DFT results

At the HSE06 + transition-state theory with a kT/h prefactor level, an O₂Si≡Si• centre near the SiO2/Si(111) interface (1.4 Å into the amorphous SiO2 from interface 1, total charge 0, reaction: Si• + HCl → Si-Cl + H) (remark: one path at one site in one model; the released atom ends up bonded, not free; an end point may not be fully relaxed; more than one step, with one saddle converged; not checked against measurements) shows a log10 of the ZPE-corrected reverse rate constant in s⁻¹ at 125 °C of -4.0 and a log10 of the ZPE-corrected reverse rate constant in s⁻¹ at 400 °C of 3.2. At the RPBE + transition-state theory with a kT/h prefactor level, an O-vacancy center near the interface of a nitrided SiO2 gate dielectric on polar-oriented 4H-SiC (0.6 Å into the amorphous SiO2 from interface 2, the C face, (000-1), of 4H-SiC against nitrided SiO2, total charge 0, reaction: Si-C + H2O → Si-OH + H-C) (remark: one path at one site in one model; an end point may not be fully relaxed; may include a change elsewhere in the stack; not checked against measurements) shows a log10 of the ZPE-corrected reverse rate constant in s⁻¹ at 125 °C of -10.4 and a log10 of the ZPE-corrected reverse rate constant in s⁻¹ at 400 °C of -0.7.